DFT results

- Sn2SeS3 (C2, no. 5): r2SCAN+rVV10 (remark: doubtful: it relaxed to a cell whose proportions differ from the given one's by over 8%) formation energy referenced to the I-42d phases of SnSe2 and SnS2 2.011 meV/atom